Simulation summary

With PBEsol ΔSCF on r2SCAN+rVV10 geometries, we obtain for a C atom (in C5CrO5; bonded to O and Cr; C-O 1.15 Å, C-Cr 1.89 Å; one of 4 alike) of the adsorbed product of the step Cr(CO)6 → Cr(CO)5* + CO on silanol-terminated SiO2 (α-cristobalite, (101) face) with 4.9 single ≡Si–OH sites per nm² (coverage = 0.61/nm2) (remark: not checked against measurements; the product may have lower forms; less sure, as electrons probably drifted into a level that the hole pulls down) a change in carbon 1s binding energy from that of carbon bonded to oxygen and chromium in Cr(CO)6 vapor of -1.22 eV.